First-principles data

tantalum tetratelluride (TaTe4) [P4/mcc], under biaxial strain of -3.6% in the (001) plane
functional: DFT (PBEsol)
strain component in the direction normal to (001): 1.042 %

BaSrHf2O6 [P4/mmm], under biaxial strain of -0.5% in the (001) plane
functional: DFT (PBEsol)
strain component in the direction normal to (001): 0.230 %

Ta3W2Cr3N4 [P4mm], -1.2% biaxial strain in the (001) plane
functional: DFT (PBE)
strain component in the direction normal to (001): 0.832 %

La3Ti2N3O4 [I-4m2], -1.5% biaxial strain in the (001) plane
functional: DFT (PBEsol)
strain component in the direction normal to (001): 1.433 %